First-principles data

| Formula | Symmetry | Method | Remark | Largest paramagnetic-state d-shell local moment at long times [Bohr magnetons] | max. d-shell μ_inst [Bohr magnetons] |
|---|---|---|---|---|---|
| fct PtFe | - | PBEsol+DMFT | not the ground state | 2.533 | 2.783 |
| FePt6Ni | No. 123 | PBEsol+DMFT | - | 2.635 | 2.823 |